Simulation summary

PBEsol run on orthorhombic SbAlBP3 (space group Imm2, No. 44) finished: electronic DOS in a window of about ±0.2 eV centered on the Fermi energy = 0.222 states/eV per atom
LAK run on trigonal palladium nickel indium antimonide (PdNi2InSb) (space group P3m1, No. 156), (0001) in-plane biaxial strain of +3% finished: electronic DOS in a window of about ±0.2 eV centered on the Fermi energy = 0.517 states/eV per atom
HSEsol run on tetragonal V8Cr intermetallic (space group I4/mmm, No. 139) finished: electronic DOS in a window of about ±0.2 eV centered on the Fermi energy = 1.153 states/eV per atom
r²SCAN run on rhombohedral Mg2Fe3In intermetallic (space group R-3m, No. 166) finished: electronic DOS in a window of about ±0.2 eV centered on the Fermi energy = 0.614 states/eV per atom, spin polarisation of the electronic states near the Fermi level = -46.34 %, largest on-site spin moment = 2.869 μB, orbital contribution to the magnetic moment of the most magnetic element = 0.055 μB
SCAN+rVV10 run on orthorhombic CuNi2AuIn2 intermetallic (space group Cmmm, No. 65), +3% [001] uniaxial strain finished: electronic DOS in a window of about ±0.2 eV centered on the Fermi energy = 0.607 states/eV per atom
PBEsol run on Fe3Co3Ni (space group I4mm), -2.4% biaxial strain in the (110) plane finished: electronic DOS in a window of about ±0.2 eV centered on the Fermi energy = 1.050 states/eV per atom, spin polarisation of the electronic states near the Fermi level = -35.60 %, largest on-site spin moment = 2.470 μB, ΔE vs. the undeformed cell = 8.466 meV/atom, mean in-plane stress (negative in compression) = -5.335 GPa
PBEsol run on Mn6GaSn (space group P4/mmm) (remark: not the ground state; doubtful: the cells may be in different spin or electronic states, so their differences needn't come from the stated change) finished: electronic DOS in a window of about ±0.2 eV centered on the Fermi energy = 0.992 states/eV per atom, spin polarisation of the electronic states near the Fermi level = -9.15 %, largest on-site spin moment = 2.428 μB, MAE (positive for easy axis) = 0.145 meV/atom, MAE per unit volume (positive for easy-axis anisotropy) = 1.832 MJ/m³, orbital contribution to the magnetic moment of the most magnetic element = 0.018 μB
LAK run on orthorhombic Zr2HgAl intermetallic (space group Amm2, No. 38) finished: electronic DOS in a window of about ±0.2 eV centered on the Fermi energy = 0.737 states/eV per atom, mean Fermi speed = 4.013 10⁵ m/s
BEEF-vdW run on rhombohedral CoAgCu3 intermetallic (space group R3m, No. 160) finished: electronic DOS in a window of about ±0.2 eV centered on the Fermi energy = 0.553 states/eV per atom, spin polarisation of the electronic states near the Fermi level = -45.88 %, largest on-site spin moment = 1.723 μB
PBEsol run on tetragonal SrPtCuGa2 intermetallic (space group P4/nmm, No. 129), (001) in-plane biaxial strain of +1% (remark: doubtful) finished: electronic DOS in a window of about ±0.2 eV centered on the Fermi energy = 0.508 states/eV per atom
vdW-DF-cx run on tetragonal Ti2WCr3 intermetallic (space group P4/mmm, No. 123) finished: electronic DOS in a window of about ±0.2 eV centered on the Fermi energy = 1.224 states/eV per atom, spin polarisation of the electronic states near the Fermi level = -28.72 %, largest on-site spin moment = 1.356 μB
vdW-DF3-opt2 run on monoclinic yttrium tin bismuth sulfide (Y4SnBiS2) (space group P2/m, No. 10) finished: electronic DOS in a window of about ±0.2 eV centered on the Fermi energy = 0.452 states/eV per atom
r²SCAN run on Rb3KSr2Pb2 (space group Pm) finished: electronic DOS in a window of about ±0.2 eV centered on the Fermi energy = 0.508 states/eV per atom
PBEsol+D3(BJ)-ATM run on tetragonal MoAu4 intermetallic (space group I4/mmm, No. 139) finished: electronic DOS in a window of about ±0.2 eV centered on the Fermi energy = 0.444 states/eV per atom
PBEsol run on tetragonal NbRu3 intermetallic (space group I4/mmm, No. 139) finished: electronic DOS in a window of about ±0.2 eV centered on the Fermi energy = 1.050 states/eV per atom, mean Fermi speed = 4.444 10⁵ m/s
r²SCAN run on Pt2Co5Ni3 (space group P3m1) finished: electronic DOS in a window of about ±0.2 eV centered on the Fermi energy = 0.968 states/eV per atom, spin polarisation of the electronic states near the Fermi level = -70.89 %, largest on-site spin moment = 2.068 μB
optB88-vdW run on monoclinic hafnium zirconium oxide (HfZr2O) (space group C2, No. 5), under 3 GPa finished: electronic DOS in a window of about ±0.2 eV centered on the Fermi energy = 0.660 states/eV per atom
EV93 run on orthorhombic Ti5Fe intermetallic (space group Cmmm, No. 65) finished: electronic DOS in a window of about ±0.2 eV centered on the Fermi energy = 1.133 states/eV per atom
TM run on cubic cesium thallium ruthenium hydride (CsTlRuH6) (space group F-43m, No. 216) finished: electronic DOS in a window of about ±0.2 eV centered on the Fermi energy = 0.930 states/eV per atom
r²SCAN run on tetragonal Ba2CuO2F2 (space group I4/mmm, No. 139), under 8 GPa finished: electronic DOS in a window of about ±0.2 eV centered on the Fermi energy = 0.101 states/eV per atom
HSE06 run on rhombohedral TaCo intermetallic (space group R-3m, No. 166) finished: electronic DOS in a window of about ±0.2 eV centered on the Fermi energy = 0.585 states/eV per atom, spin polarisation of the electronic states near the Fermi level = -5.78 %, largest on-site spin moment = 2.211 μB
SCAN+rVV10 run on RuFeP2 (space group P21/m) finished: electronic DOS in a window of about ±0.2 eV centered on the Fermi energy = 0.294 states/eV per atom, spin polarisation of the electronic states near the Fermi level = -11.08 %, largest on-site spin moment = 0.606 μB
PBEsol+SOC run on hexagonal manganese diboride (MnB2) (space group P6/mmm, No. 191) (remark: not the ground state) finished: electronic DOS in a window of about ±0.2 eV centered on the Fermi energy = 0.308 states/eV per atom, largest on-site spin moment = 1.731 μB, maximum absolute site-resolved orbital moment m_orb = 0.001 μB; vs experiment: ordered moment = 2.6 μB (for Mn, 77 K)
LDA run on rhombohedral VZrCN (space group R3m, No. 160) finished: electronic DOS in a window of about ±0.2 eV centered on the Fermi energy = 0.458 states/eV per atom, mean Fermi speed = 3.929 10⁵ m/s
PBEsol run on orthorhombic Zn2Al intermetallic (space group Immm, No. 71) finished: electronic DOS in a window of about ±0.2 eV centered on the Fermi energy = 0.315 states/eV per atom, VRH shear modulus G = 19.31 GPa, Young's modulus (Voigt–Reuss–Hill average) = 53.87 GPa, Poisson's ratio ν_H in the Hill approximation = 0.395, aggregate compressional wave velocity V_P = 4.372 km s⁻¹, polycrystalline transverse sound velocity = 1.821 km s⁻¹
TM run on orthorhombic Rh2GeAs (space group Pmc2_1, No. 26) finished: electronic DOS in a window of about ±0.2 eV centered on the Fermi energy = 0.185 states/eV per atom
r²SCAN run on orthorhombic Lu3In5 intermetallic (space group Cmmm, No. 65), cell parameters taken from Sc3In5 finished: electronic DOS in a window of about ±0.2 eV centered on the Fermi energy = 0.412 states/eV per atom, VRH shear modulus G = 44.52 GPa, Young's modulus (Voigt–Reuss–Hill average) = 114.2 GPa, Poisson's ratio ν_H in the Hill approximation = 0.283, aggregate compressional wave velocity V_P = 3.809 km s⁻¹, polycrystalline transverse sound velocity = 2.096 km s⁻¹
r²SCAN run on monoclinic TiRh2Al5 intermetallic (space group Cm, No. 8) finished: electronic DOS in a window of about ±0.2 eV centered on the Fermi energy = 0.483 states/eV per atom
LDA run on C54 titanium digermanide finished: electronic DOS in a window of about ±0.2 eV centered on the Fermi energy = 0.368 states/eV per atom
revTPSS run on orthorhombic Ti3C2N (space group Immm, No. 71), under 9 GPa finished: electronic DOS in a window of about ±0.2 eV centered on the Fermi energy = 0.253 states/eV per atom
OFR2 run on monoclinic W2N3Br3 (space group Pm, No. 6), cell parameters taken from W2N3I3 finished: electronic DOS in a window of about ±0.2 eV centered on the Fermi energy = 0.445 states/eV per atom
mBEEF run on monoclinic Sr2RhZn intermetallic (space group P2_1/m, No. 11) finished: electronic DOS in a window of about ±0.2 eV centered on the Fermi energy = 0.427 states/eV per atom